First-principles data

gas-phase reaction GaH3(OMe2) → GaH3 + Me2O; ωB97M-V//PBE0-D3(BJ) (remark: this method missed its lab check); BDE at 298 K: 63.6 kJ mol⁻¹; Δ_rG (298 K, 1 bar): 25 kJ mol⁻¹; Δ_rG (500 K, 1 bar): -1 kJ mol⁻¹; Δ_rG (700 K, 1 bar): -27 kJ mol⁻¹
gas-phase reaction CuCl(PEt3) → CuCl + PEt3; PBE0-D3(BJ) (remark: this method missed its lab check); BDE at 298 K: 232.7 kJ mol⁻¹; reaction entropy change at 298 K, 1 bar: 155 J/(mol K)
gas-phase reaction Cr(nacnac)3 → Cr(nacnac)2 + nacnac, nacnac: N,N'-dimethyl-2,4-pentanediiminato; r2SCAN-D4//PBE0-D3(BJ) (remark: not checked against measurements); BDE at 298 K: 303.9 kJ mol⁻¹
the gas-phase reaction YCp2F → YCp2 + F; ωB97M-V//PBE0-D3(BJ) in PySCF (remark: not checked against measurements); BDE at 298 K: 664.8 kJ mol⁻¹